Simulation summary

Na₃Cl₂Br [I4/mmm, no. 139], biaxial ε_∥ = +3%, (110) plane by GGA-PBEsol => static dielectric constant 8
tetragonal MgH₂ by GGA-PBEsol => static dielectric constant 11
Ga₅AlN₆ (gallium aluminum nitride) [P3m1, no. 156], -3.6% biaxial strain parallel to (101̄0), zero out-of-plane strain by r²SCAN => static dielectric constant 9
ZrO2 [P42/nmc], +2% uniaxial strain along [110] by GGA-PBEsol => static dielectric constant 65; vs experimental value: unstrained ZrO2 (tetragonal, P42/nmc): static permittivity = 26 (ceramic, 298 K, at 100 kHz)
ZnO (zinc oxide), under +3% shear between [112̄0] and [0001] by DFT-LDA (remark: doubtful) => static dielectric constant 10; vs experimental value: unstrained ZnO (P63mc): static permittivity = 9 (300 K, bulk)
CuAu-ordered GaAlN₂, uniaxially strained by -3% along [001], zero transverse strain by GGA-PBEsol => static dielectric constant 9
WMoS2Se2 [P-6m2], -1% biaxial strain in the (0001) plane by PBE+D3(BJ) (remark: doubtful) => static dielectric constant 13
fluorite-type MgF₂ by DFT-LDA => static dielectric constant 9; vs experimental value: MgF2 (P42/mnm): static permittivity = 5.1
SnSiO₄ [Cmmm, no. 65] by GGA-PBEsol => static dielectric constant 13
CuZn₂GaS₄ (copper zinc gallium sulfide) [I4̄2m, no. 121], [001] axis strained uniaxially by +2% by r²SCAN => static dielectric constant 9
alpha-NaAlO₂, [11̄00] axis strained uniaxially by +1% by r²SCAN => static dielectric constant 8
OsPAs [Pmn21], at 4 GPa by GGA-PBE (remark: doubtful) => static dielectric constant 31